Calculated properties

When tetragonal SrSnO3 (I4/mcm) is calculated with HSE06, the highest zone-centre vibration of the computed cell is 785.0 cm⁻¹.